Computed values

Task: estimate the DFT-PBEsol result for RuPtAl2 (Pmmm) (remark: without LO-TO splitting).
Answer: ω_max(Γ) 405 1/cm